1. TaV₇N₈ (#42): GGA-PBEsol mass per unit volume 7.763 g/cc, mean nearest-neighbor separation 2.044 Å, cell parameter a 5.494 Å, cell length b 10.63 Å, lattice parameter c 9.515 Å, average V-site bond length (6 nearest neighbors) 2.064 Å
2. CdMg₇S₆Te₂ (#156): GGA-PBEsol mass per unit volume 3.009 g/cc, mean nearest-neighbor separation 2.490 Å, cell parameter a 4.147 Å, lattice parameter c 27.06 Å, average Mg-site bond length (4 nearest neighbors) 2.546 Å
3. La2MnAl8 (P4/mmm): GGA-PBE mass per unit volume 4.063 g/cc, mean nearest-neighbor separation 2.857 Å, cell parameter a 4.391 Å, lattice parameter c 11.63 Å, average Mn-site bond length (8 nearest neighbors) 2.560 Å
4. Pt: GGA-PBEsol mass per unit volume 21.56 g/cc, mean nearest-neighbor separation 2.770 Å, cell parameter a 3.917 Å, average Pt-site bond length (12 nearest neighbors) 2.770 Å; vs lab value: density = 21.5 g/cm³ (fc cubic, 293 K), a = 3.92 Å (cubic)